Al₂CS (space group P4̄m2) was studied in AK13, where its hole conductivity effective mass (directional harmonic mean) equals 0.610 m_e.
Within PBEsol, F₇InLaLu (space group Amm2) is found to have a hole conductivity effective mass (directional harmonic mean) of 4.687 m_e.
Within r2SCAN, Zn3CdS2Se2 (space group Cm) is found to have a hole conductivity effective mass (directional harmonic mean) of 0.397 m_e, an ω_max(Γ) of the simulation cell of 307.2 cm-1 and a formation energy referenced to the Cm phases of Cd₂SSe and Zn₂SSe of 10.05 meV atom⁻¹.
Mg₂O₈PbSnZn₂ (space group C2/m) was studied in r2SCAN (remark: doubtful), where its hole conductivity effective mass (directional harmonic mean) equals 3.245 m_e.
Al₂Ge₄O₁₁ (space group P1̄) was studied in SCAN+rVV10, where its hole conductivity effective mass (directional harmonic mean) equals 3.289 m_e.
Within LDA (VWN), AlMnSn (space group I4mm) (remark: doubtful: the gap is so narrow that the bands may be inverted) is found to have a hole conductivity effective mass (directional harmonic mean) of 1.655 m_e.
Within optB88-vdW, C₂CaN₂SSe (space group P1̄) is found to have a hole conductivity effective mass (directional harmonic mean) of 3.401 m_e.
Within HSE06, AlAs₄Ga₂Y (space group I4̄2m) (remark: doubtful) is found to have a hole conductivity effective mass (directional harmonic mean) of 0.527 m_e.